Crystal	Space group	System	Theory	Remark	Result
one Cl2 molecule on free-standing monolayer h-BN with a pyrene-shaped 16-atom pore (four fused rings) whose 10 edge atoms are each terminated by one H	-	relaxed defect asymmetric between its two sides, one designated the upper	rev-vdW-DF2 on r2SCAN+rVV10 geometries	r2SCAN+rVV10 missed its lab check on the few such cases measured; the molecule can also react with the sheet	adsorption energy (in its physisorption well on the way in from above, negative if bound) -0.259 eV
interstitially incorporated Co in amorphous Nb2O5	-	midgap Fermi level	DD-PBE0 on r2SCAN geometries	not checked against measurements; a learned potential made the glass	preferred charge state 2 e
Ir(111)-(2×2)-O (0.25 ML O in fcc hollows) with 15.7 F per nm² adsorbed	-	lateral cell area of 1.02 nm²	rev-vdW-DF2//r2SCAN+rVV10	a rebuilt layer, which a real surface needn't reach; r2SCAN+rVV10 missed its lab check on level shifts	surface work function 8.18 eV; Φ(modified) − Φ(unmodified) 2.34 eV
V_O + N near the Al2O3/In0.5Ga0.5As(001) interface with cation termination	-	0.1 Å into the In0.5Ga0.5As from interface 1, its upper cation-terminated (001) face against Al2O3	HSE	one site in one model	net spin magnetic moment in charge state 0 1 μ_B; distance from the N atom to its nearest bonded neighbor, Al, in the 0 charge state 1.852 angstrom; IAO partial charge on N (charge state 0) -0.81 e; Hirshfeld spin population of the most spin-polarized atom, N, charge state 0 0.50 μ_B
monoclinic gallium sesquioxide	-	complex of a magnesium dopant on a gallium site and a zinc dopant on a gallium site, charge -1, spin 1/2, on the Ga site with 4 O at a mean 1.84 Å and the Ga site with 6 O at a mean 2.00 Å, about C1 symmetry, nucleus: Ga with 6 O at 1.94 to 2.10 Å, 3.4 Å from the atom with the most spin	PBEsol on HSE06 geometries	the isotropic part lacks core polarization	Fermi contact term for ⁶⁹Ga -14.7 MHz; dipolar hyperfine coupling T(⁶⁹Ga) (A∥ = A_iso + 2T) 0.33 MHz
4H-carborundum	P63mc, no. 186	niobium dopant on a silicon site, 4H polytype, charge 0, spin 1/2, on the quasi-cubic site of Si, about C1 symmetry, nucleus: Si with 4 C at 1.86 to 1.89 Å, 3.21 Å from the atom with the most spin	PBEsol on HSE06 geometries	not fully relaxed	∫(ρ↑ − ρ↓) dV over the atom's Voronoi cell 0.021 electrons
amorphous In-Ga oxide (In:Ga = 2:1)	-	O atom (bonded to 4 In; 3.73 Å from the defect) at interstitial H (charge -1; as a hydroxyl; nearest metals In at 2.4 Å, In at 2.5 Å, In at 2.5 Å, In at 2.6 Å and Ga at 3.0 Å)	r²SCAN	such values missed their lab check; a learned potential made the glass; metals trap two of the electrons, and in HSE06 such forms are almost never as stable as charge +1; includes a lasting rearrangement of the glass; the sign means little, as η is near 1	¹⁷O quadrupolar coupling constant C_Q -1.32 MHz; EFG tensor asymmetry 0.95
the product complex of the gas-phase ligand exchange Ru(CH2CHCH2)2(cod) + Si2H6 → RuH(CH2CHCH2)(cod) + CH2CHCH2SiH2SiH3	-	singlet; cod: 1,5-cyclooctadiene	PW6B95-D3(BJ)//ωB97X-D3(BJ)	not checked against measurements	relative enthalpy ΔH at 298 K (isolated reactants taken as zero) -24.3 kJ/mol
O interstitial near where Al2SiO5 meets the (0001) face of GaN	-	0.0 Å into the amorphous Al2SiO5 from interface 2, the N face, (000-1), of GaN against Al2SiO5, bonded to 1 Al + 3 Ga at charge +2, bonded to 1 Ga + 2 Si at charge -2	HSE	one site in one model; includes a wider rearrangement of the stack; the defect moves or rebonds away from this site; its depth differs with its charge; this method missed its lab check	energy of the +2/0 transition level relative to the valence-band edge of GaN 1.52 eV; trap depth below the GaN conduction band edge, +2/0 transition 1.69 eV; trap energy E_T − E_V for the +2/0 transition, with respect to the a-Al2SiO5 valence band 2.46 eV; E_CBM(a-Al2SiO5) − ε(+2/0) 3.25 eV
amorphous In-Ga oxide (In:Ga = 1:1)	-	Ga atom (bonded to 4 O; 3.97 Å from the defect) at an O vacancy with one H 2.4 Å away (charge -1; as H on metal; the missing O was bonded to 1 In and 2 Ga; the metals nearest to the vacant site are Ga at 1.3 Å, In at 1.9 Å, Ga at 2.2 Å, Ga at 3.6 Å and In at 3.6 Å)	LAK on r2SCAN geometries	such values missed their lab check; a learned potential made the glass; metals trap two of the electrons, and in HSE06 such forms are almost never as stable as charge +1	nuclear quadrupole coupling constant C_Q of ⁷¹Ga -8.0 MHz
SiHCl surface species on C54-TiSi2(131) with Si and Ti in the outermost layer (axis lengths a < b < c)	-	-	RPBE//rev-vdW-DF2	the same calculation in rev-vdW-DF2 missed its lab check	formation energy referenced to gas-phase SiH4, HCl and H2 -1.66 eV
AlN, layered hexagonal, buckling suppressed by constraint, cation-site dopants Ca (8.33%) and Hf (8.33%)	-	epitaxially strained to the (0001) plane of the wurtzite phase at -2% biaxial strain, single Al40Ca4Hf4N48 SQS	GGA-PBEsol	the same calculation in HSE06 missed its lab check	calculated E_g (counting any defect levels) 1.9 eV
amorphous indium zinc oxide with an atomic In:Zn ratio of 1:2	-	Zn atom (bonded to 4 O; 3.80 Å from the defect) at interstitial H (charge -1; as H on metal; nearest metals Zn at 1.6 Å, Zn at 1.9 Å, In at 2.2 Å, Zn at 3.0 Å and In at 3.4 Å)	r²SCAN	such values missed their lab check; a learned potential made the glass; usually not the lowest form at this charge	⁶⁷Zn NMR quadrupolar coupling parameter C_Q -29.7 MHz; EFG tensor asymmetry 0.80
gaseous ReF6	-	name: rhenium hexafluoride	G0W0@ωB97X-D3(BJ)//ωB97X-D3(BJ)	not checked against measurements	binding energy of occupied level 13, counted from the highest, with levels of like energy grouped 38.2 eV
hydroxylated anatase TiO2(001) (4.7 terminal OH nm⁻²)	-	reaction OH* + phenol → OPh* + H2O (surface group's replacement), 1.28 nm² slab cell	transition-state theory on RPBE//r2SCAN+rVV10	not checked against measurements	common logarithm of the barrier-crossing frequency per free site, in s⁻¹, from the gas at 1 Torr and 100 °C -13.9; common logarithm of the barrier-crossing frequency per free site, in s⁻¹, from the gas at 1 Torr and 200 °C -11.0; common logarithm of the barrier-crossing frequency per free site, in s⁻¹, from the gas at 1 Torr and 300 °C -9.1; common logarithm of the barrier-crossing frequency per free site, in s⁻¹, from the gas at 1 Torr and 400 °C -7.7
amorphous In-Ga-Zn oxide (In:Ga:Zn = 1:2:1)	-	O atom (bonded to 1 In and 2 Ga; 2.64 Å from the defect) at an O vacancy holding two H (charge 0; as two H on metals; the missing O was bonded to 2 In, 1 Ga and 1 Zn; nearest metals Zn at 2.1 Å, In at 2.2 Å, Ga at 2.3 Å, In at 2.4 Å and In at 3.3 Å)	r²SCAN	such values missed their lab check; a learned potential made the glass	¹⁷O quadrupolar coupling constant C_Q 5.59 MHz; EFG tensor asymmetry 0.64
Mo replacing Co at the Σ = 5 (310)[001] symmetrical tilt grain boundary in C1 (fluorite) CoSi2	-	GB solute coverage = 1.12 atoms nm⁻²	r²SCAN	a lower structure may exist; a lower, rearranged form isn't counted	min. Mo-Si interatomic distance, d_min 2.47 angstrom; min. Mo-Co interatomic distance, d_min 2.78 angstrom; net Bader charge of the Mo solute atom 0.36 e; dilation normal to the GB plane relative to the clean GB 0.01 angstrom
2H-aluminium nitride	-	complex of an yttrium dopant on an aluminum site and the nitrogen self-interstitial, net charge 0, electron spin 1/2, roughly Cs local symmetry	HSE	-	summed spin population Σρ(Al) 0.05 electrons; summed spin population Σρ(N) 0.90 electrons; summed spin population Σρ(Y) 0.05 electrons
pristine α-Al2O3(0001)	-	ligand transfer O* + COF2 → O-COF* + F*, which hands F to a top Al atom (originally bonded to 3 O), lateral cell area of 1.37 nm²	r2SCAN+rVV10	the saddle covers only a later part of the step	Bader charge of the reacting O atom at the transition state -1.43 e; Bader charge of the reacting Al atom at the transition state 2.58 e; Bader charge of the reacting C atom at the transition state 2.32 e; Bader charge of the reacting F atom at the transition state -0.69 e
reaction HfCp2Cl2* + H* → HfCp2Cl* + HCl* on Hf/N-terminated HfN(100)	-	-	harmonic transition-state theory on optB88-vdW//rev-vdW-DF2	the same calculation in rev-vdW-DF2 missed its lab check on barriers; only an estimate, as no saddle converged; a reactant or product has no intact minimum	log10 of the forward reaction rate per site in s⁻¹ at unit coverages and 200 °C -13.1; log10 of the forward reaction rate per site in s⁻¹ at unit coverages and 300 °C -8.7; log10 of the forward reaction rate per site in s⁻¹ at unit coverages and 400 °C -5.6
Al(CH3CH(CH2)CH3)2* + NiCl2* → Al(CH3CH(CH2)CH3)2Cl* + NiCl* on the Al-terminated NiAl(100) surface	-	-	rev-vdW-DF2	this method missed its lab check	E_TS − E_IS, with the reactants adsorbed separately as the initial state 0.58 eV
the reaction RhCl(CO)2* + Al* → Rh(CO)2* + AlCl* on Al/Rh-terminated RhAl(110) precovered with 15.8 Al per nm²	-	1.01 nm² cell	harmonic transition-state theory on optB88-vdW//rev-vdW-DF2	the same calculation in rev-vdW-DF2 missed its lab check on clean surfaces' barriers; the surface itself rearranges; a bond is so stretched that an adsorbate may be little more than its pieces; an adsorbed state may be short-lived; it may split as it lands; no saddle, as the path falls straight to the products; may be too fast, as any rise to the separated fragments isn't counted	log10 of the forward reaction rate per site in s⁻¹ at unit coverages and 200 °C 13.0; log10 of the forward reaction rate per site in s⁻¹ at unit coverages and 300 °C 13.1; log10 of the forward reaction rate per site in s⁻¹ at unit coverages and 400 °C 13.1
amorphous indium zinc oxide with an atomic In:Zn ratio of 5:1	-	O atom (bonded to 2 In and 2 Zn; 3.10 Å from the defect) at an O vacancy holding one H (charge +1; as H on metal; the missing O was bonded to 2 In and 1 Zn; nearest metals Zn at 1.9 Å, In at 2.2 Å, In at 2.6 Å, Zn at 2.7 Å and In at 3.3 Å)	r²SCAN	not checked against measurements; a learned potential made the glass; includes a lasting rearrangement of the glass; without the cell's charged background, about 0.2 eV higher per unit of positive charge; with the core hole its sign may differ	O 1s BE shift (initial state only) vs. mean O BE of the defect-free film -0.12 eV; O 1s BE shift (initial state only, same atom, defective minus pristine) 0.15 eV
2H-MoTe2	P63/mmc	interstitial Co	r2SCAN+rVV10 with HSE06 band edges	a lower state may be missing	ZPL (e⁻ capture at q = +1) 0.80 eV; relaxation energy E_rel (electron capture, initial charge +1) 0.11 eV; average phonon energy for electron capture in charge state +1 13 meV; lower bound on the HR factor for electron capture at charge +1 8.0; classical electron capture barrier for charge state +1 1.15 eV; emission bandwidth at 300 K for electron capture by a center of charge +1 0.18 eV